Calculated properties

Task: estimate the Boltzmann equation in r2SCAN result for enstatite (magnesium metasilicate).
Answer: off-diagonal share of the lattice thermal conductivity at 600 K from r2SCAN Boltzmann transport 32.89 % and average phonon broadening relative to mode frequency at 600 K from the BTE with the r2SCAN functional 2.51 %

Task: estimate the Boltzmann equation in r2SCAN result for AcVO4 [P21/c].
Answer: off-diagonal share of the lattice thermal conductivity at 600 K from r2SCAN Boltzmann transport 40.00 %, max/min LTC anisotropy at 600 K (DFT-r2SCAN + BTE) 1.11, lattice thermal conductivity along the least conductive direction at 600 K (BTE, r2SCAN) 1.14 W/(m·K), average phonon broadening relative to mode frequency at 600 K from the BTE with the r2SCAN functional 6.60 % and orientationally averaged κ_lat at 600 K from r2SCAN 1.2 W/(m·K)